DFT results

Au (space group #225), Cd diffusing by the vacancy mechanism, replacing gold, with a gold-site vacancy as its partner
functional: optB86b-vdW on r2SCAN geometries
remark: the same calculation in r2SCAN missed its lab check on differences between solutes
activation energy of diffusion with equilibrium vacancies: 1.13 eV
activation energy of diffusion at a fixed vacancy concentration: 0.52 eV

gas-phase ion-pair formation e⁻ + P(SiMe3)Cl2 → PCl2⁻ + SiMe3⁺ + e⁻
functional: r2SCAN-D4//ωB97X-D3(BJ)
remark: not checked against measurements
thermochemical threshold energy at 0 K: 7.54 eV

elementary step SiH$_2$I$_2$* → SiH$_2$I* + I* on the I-precovered (5.2 per nm²) Si-terminated NbSi$_2$(10$\bar{1}$2) surface, surface cell area 1.53 nm²
functional: harmonic transition-state theory on optB88-vdW//rev-vdW-DF2
remark: the same calculation in rev-vdW-DF2 missed its lab check on clean surfaces' barriers; the surface itself rearranges; a lower path, on which other bonds change too, may exist
log10 of the forward rate constant in s⁻¹ (200 °C): -0.4
log10 of the forward rate constant in s⁻¹ (300 °C): 1.8
log10 of the forward rate constant in s⁻¹ (400 °C): 3.3

yttrium aluminum garnet (Y$_3$Al$_5$O$_{12}$), substitutional Cu impurity at the Al site ($\mathrm{Cu_{Al}}$), substitutional site 16a, coordination number 6 with O ligands, mean bond length at the site 1.92 Å
functional: r²SCAN
remark: the spin is unsure
unpaired electrons (charge +2): 0.0
unpaired electrons (charge +1): 1
unpaired electrons (charge 0): 2
unpaired electrons (charge -1): 1
unpaired electrons (charge -2): 0.0
local moment on the Cu atom (charge +1, in its PAW sphere): 0.50 μB

Ir (space group #225), A-step kink (close-packed edge, square microfacet) on (111) terraces, calculated on vicinal (659) with 8.9 Å wide terraces and a kink–kink distance of 9.5 Å, no reconstruction
functional: PBEsol
remark: the same calculation in r2SCAN+rVV10 missed its lab check; not converged with the slab's thickness or the k-mesh
kink formation energy: 291 meV
mean distance between thermal kinks (estimated at 25 °C for independent kinks): 11000 nm
mean distance between thermal kinks (estimated at 200 °C for independent kinks): 170 nm
mean distance between thermal kinks (estimated at 400 °C for independent kinks): 21 nm

oxygen vacancy close to the interface between SiO$_2$ and the polar faces of 4H-SiC (model 3), 4.4 Å into amorphous SiO$_2$ from interface 2 (C face, (000$\bar{1}$), of 4H-SiC), site bonded to 2 Si
functional: TASK
remark: one site in one model; shallow levels aren't counted
stable charge across the gap of 4H-SiC: 0.00 e

H interstitial in amorphous In-Si-O (In:Si = 5:1), structure 1, 155 atoms per cell
functional: HSE06 (relaxed in HSE06)
remark: a learned potential made the glass; the activation energy is too high, to judge by measurements on In-Ga-Zn oxides
long-range migration barrier from the deepest site (charge +1): 1.18 eV

bare In0.5Ga0.5As(110), O atom (bonded to H and C, and to Ga of the surface) of intact adsorbed MeOH, coverage 0.69 per nm²
functional: PBEsol ΔSCF on r2SCAN+rVV10 geometries
remark: not checked against measurements; the alloy is an ordered stand-in
core-level O 1s binding-energy shift (relative to O bonded to H and C in gaseous MeOH): -0.87 eV

Pca2_1 Hf$_{0.5}$Zr$_{0.5}$O$_2$(001) ferroelectric capacitor with TiC(110) top and bottom electrodes in short circuit, 8 cation planes thick, ordered alloy, rock-salt TiC strained to fit the film, single domain, polarization counted from cubic fluorite
functional: r2SCAN+rVV10
remark: the same calculation in HSE06 missed its lab check; an electrode reconstructed; an interface reacted
electron barrier (interface that the polarization points away from): 1.77 eV
electron barrier (interface that the polarization points toward): 1.24 eV
hole barrier (interface that the polarization points away from): 2.84 eV
hole barrier (interface that the polarization points toward): 3.37 eV

amorphous In-Zn mixed oxide with a molar In-to-Zn ratio of 2:1, Zn atom (bonded to 4 O; 3.72 Å from the defect) at interstitial H (charge -1; as a hydroxyl; nearest metals Zn at 2.4 Å, In at 2.8 Å, In at 2.9 Å, In at 3.0 Å and In at 3.1 Å)
functional: HSE06 on r2SCAN geometries
remark: such values missed their lab check; a learned potential made the glass; metals trap two of the electrons, and in HSE06 such forms are almost never as stable as charge +1
quadrupole coupling C_Q of ⁶⁷Zn: 16.9 MHz

amorphous In-Ga mixed oxide with a molar In-to-Ga ratio of 1:1, O atom (neighbours Ga at 1.82 Å (which has 4 O), In at 2.07 Å (5 O), In at 2.09 Å (6 O)), undefected host, quenched structure no. 7, broadening width 1 eV, energies corrected to reproduce the experimental peak in ZnO
functional: r2SCAN with a full core hole
remark: such values missed their lab check; a learned potential made the glass
onset of the O K-edge absorption (where the cross-section reaches 0.25 Mb): 532.13 eV
centroid of the O K-edge absorption (over 528 to 548 eV): 538.69 eV
peak energy of the O K-edge absorption (1st of 3 peaks): 533.4 eV
peak energy of the O K-edge absorption (2nd of 3 peaks): 538.7 eV
peak energy of the O K-edge absorption (3rd of 3 peaks): 545.1 eV

rhombohedral LaAlO3 (space group R-3c), N on O's site next to a vacancy of Al, in its lowest form at each charge
functional: DD-r2SCAN
remark: rough, as the host's stress is far from linear; not checked against measurements
relaxation volume (charge +2, Fermi level at the valence band top): 7.1 Å³
relaxation volume (charge +2, Fermi level at the conduction band bottom): 4.5 Å³
slope of the formation energy with tensile biaxial strain in the (001) plane (charge +2, Fermi level at the valence band top): -164 meV/%
slope of the formation energy with tensile strain under uniaxial stress along [100] (charge +2, Fermi level at the valence band top, minimum over orientations): -126 meV/%
slope of the formation energy with tensile strain under uniaxial stress along [100] (charge +2, Fermi level at the valence band top, maximum over orientations): 12 meV/%

β-Si3N4(0001) with 6.0 NH2 and 6.0 NH per nm², reaction N-H* + B(NMe2)3 → N-B(NMe2)2* + HNMe2 (first ligand exchange), 1.50 nm² cell
functional: r2SCAN+rVV10
H-N distance at the transition state (a bond that the reaction forms): 1.31 Å
B-N distance at the transition state (a bond that the reaction forms): 1.68 Å
N-H distance at the transition state (a bond that the reaction breaks): 1.30 Å
B-N distance at the transition state (a bond that the reaction breaks): 1.65 Å
lower bound on the transition state's imaginary frequency: 1332 cm-1

Al(CH3CH(CH2)CH3)(N(CH3)2) adsorbed on Al-terminated D023-ZrAl3(110)
functional: rev-vdW-DF2
remark: this method missed its lab check
formation energy (against Al(s), CH4(g), NH3(g) and H2(g)): 2.25 eV

amorphous-phase In$_2$O$_3$, O atom (bonded to 3 In; 3.68 Å from the defect) at interstitial H (charge -1; as a hydroxyl; nearest metals In at 2.6 Å, In at 2.7 Å, In at 2.7 Å, In at 2.9 Å and In at 3.5 Å)
functional: LAK on r2SCAN geometries
remark: such values missed their lab check; a learned potential made the glass; it may ionize in a larger cell; metals trap two of the electrons, and in HSE06 such forms are almost never as stable as charge +1; includes a lasting rearrangement of the glass
quadrupole coupling C_Q of ¹⁷O: 4.53 MHz

amorphous multicomponent oxide with In, Ga and Zn cations in a mole ratio of 2:3:1, Ga atom (neighbours O at 1.83, 1.90, 1.90, 1.98 and 2.02 Å; nearest metal Ga at 2.77 Å; 2.55 Å from the defect) at interstitial H (charge +1; as a hydroxyl; nearest metals Ga at 2.5 Å, Ga at 2.6 Å, Ga at 2.6 Å, Zn at 2.7 Å and In at 2.8 Å)
functional: LAK ΔSCF on r2SCAN geometries
remark: not checked against measurements; a learned potential made the glass; without the cell's charged background, about 0.2 eV higher per unit of positive charge
core-level Ga 2p binding-energy shift (relative to its element's mean in the defect-free film): -0.18 eV